DFT results

When the (001) surface of TiNbN2 [I41/amd] (6.4 Å film) is calculated with DFT-PBEsol, the electronic density of states near the Fermi level (within about 0.2 eV) is 0.500 states/eV per atom.

When LaCo2As2 [I4/mmm] is calculated with DFT-PBE, the electronic density of states near the Fermi level (within about 0.2 eV) is 0.602 states/eV per atom, the electron spin polarization in an energy window around E_F is 2.62 % and the max. atomic spin moment m_s is 0.802 μB.

When a sheet of NbSe2 [R-3m] (3 layers) is calculated with optB88-vdW, the electronic density of states near the Fermi level (within about 0.2 eV) is 0.683 states/eV per atom.

When the (11-20) surface of Nb2CN [P3m1] (8.1 Å film) is calculated with DFT-PBE, the electronic density of states near the Fermi level (within about 0.2 eV) is 0.523 states/eV per atom.

We ran revPBE on the VReSi4(100) surface [C2/m, No. 12] (19.1-Å-thick slab) and found that its electronic density of states near the Fermi level (within about 0.2 eV) is 0.357 states/eV per atom.

When L12 Pd3Fe [Pm-3m] is calculated with DFT-PBEsol (remark: doubtful), the electronic density of states near the Fermi level (within about 0.2 eV) is 0.945 states/eV per atom.

We ran DFT-PBE on the CuBiOTe(100) surface [P4/nmm, No. 129] (4.0-Å-thick slab) and found that its electronic density of states near the Fermi level (within about 0.2 eV) is 0.133 states/eV per atom.

We ran DFT-PBE on the RuNi2Si6(110) surface [Immm, No. 71] (12.7-Å-thick slab) and found that its electronic density of states near the Fermi level (within about 0.2 eV) is 0.290 states/eV per atom.

When the rocksalt tantalum(IV) carbide(110) surface [Fm-3m, No. 225] (15.7-Å-thick slab) is calculated with DFT (LDA), the electronic density of states near the Fermi level (within about 0.2 eV) is 0.336 states/eV per atom.

When the (010) surface of YVSi2 [Pmc21] (10.8 Å film) is calculated with DFT-PBEsol, the electronic density of states near the Fermi level (within about 0.2 eV) is 0.867 states/eV per atom.

We ran DFT-PBEsol on the (100) surface of Ni2InSb [Pmn21] (7.7 Å film) and found that its electronic density of states near the Fermi level (within about 0.2 eV) is 0.530 states/eV per atom.

When a two-dimensional crystal of TiSSe [P3m1, No. 156] (4L) is calculated with DFT (LDA), the electronic density of states near the Fermi level (within about 0.2 eV) is 0.259 states/eV per atom.